First-principles data

| Compound | Case | Method | Remark | Result |
|---|---|---|---|---|
| surface reaction MoO2Br2_ads → MoOBr2_ads + O_ads on Mo(110) with 10.7 × 10¹⁴ cm⁻² of preadsorbed H | 1.12 nm² of surface per periodic cell | harmonic transition-state theory on r²SCAN+rVV10//rev-vdW-DF2 | the same calculation in rev-vdW-DF2 missed its lab check on clean surfaces' barriers; it may split as it lands; the layer rearranges into a higher form than its reference, and a lower one may exist; may be too fast, as any rise to the separated fragments isn't counted | log10 kf(200 °C) in s⁻¹ 7.6; log10 kf(300 °C) in s⁻¹ 8.5; log10 kf(400 °C) in s⁻¹ 9.1 |
| α-Al2O3 | nitrogen at the oxygen position adjacent to a missing aluminum atom (N_O–V_Al), global-minimum configuration found for each charge state | r2SCAN | its two charges lie on unlike sites or axes; not checked against measurements | (-/3-) defect level above the top of the valence band 2.12 eV; d(ET − EV)/dp, -1/-3 level 15 meV/GPa; d[EC − ε(-1/-3)]/dP 35 meV/GPa |